Calculated properties

formula, space group, case, functional, remark, result
cubic TiCu5, F-43m, +1% [110] uniaxial strain, r²SCAN, -, calculated Eg 0.0 eV
GaTaO4, P21212, -, PBEsol, -, energy per atom referenced to the P2/c atomic arrangement 46.71 meV per atom
TaNb6WC4, P3m1, -0.5% biaxial strain in the (0001) plane, HSE06, -, volume 14 Å^3/atom
tetragonal W4Fe5Ge, P4/mmm, -, r²SCAN, -, R at 589 nm 52.52 %; index of refraction at 193 nm 1.350
Ni3ZnO7, R-3, +2% biaxial strain in the (0001) plane, PBEsol, -, E_strain 8.118 meV per atom; avg. in-plane stress (+ = tension) 6.630 GPa
hexagonal PuF3, P63/mmc, +2.4% [11-20] uniaxial strain, PBEsol, -, volume 13 Å^3/atom
monoclinic ordered TaZrS3Te0.5Se0.5, Cm, -, r²SCAN, -, electronic DOS in a window of about ±0.4 eV centered on the Fermi energy 0.407 states/eV per atom
trigonal RhAgNiAl5, P3m1, -, MACE-MPA-0 (machine-learned potential), without LO-TO splitting, highest Γ-point phonon frequency 319 1/cm
Na2Ge2Se5, P21/c, -, r2SCAN+rVV10, -, effective mass of electrons 0.34 m_0
Pt2SeS, P4/mmm, -, TPSS, doubtful: it includes the strain energy of another functional's geometry, E_f 0.1 eV/atom
tetragonal Rb2AuBr7, I4/mmm, -, MS-PBEl, doubtful, direction-averaged hole mass mh (harmonic mean) 0.837 m_0
cubic WNiCoCu, F-43m, in the WRhCoCu lattice, PBEsol, -, average distance from each atom to its closest neighbor 2.549 Å; average distance from the Ni site to its 8 nearest neighbors 2.549 Å
NbVO5, P4/nmm, -, HSE06, -, calculated minimum direct band gap 3.048 eV
rhombohedral Nb3Ru3Ga2, R3m, -, r2SCAN-L, doubtful: it includes the strain energy of another functional's geometry, E_f -0.3 eV/atom
monoclinic SrMgNiPdSi2, P2/m, -, PBEsol, -, volume 18 Å^3/atom
tetragonal Ta5Sn3, I4/mcm, -, PET-MAD-S 1.6 (machine-learned potential), -, arithmetic mean of the Voigt and Reuss shear moduli 73.75 GPa; E_Hill 192.2 GPa; C11 328.8 GPa; C12 121.8 GPa; C13 73.91 GPa; C33 277.9 GPa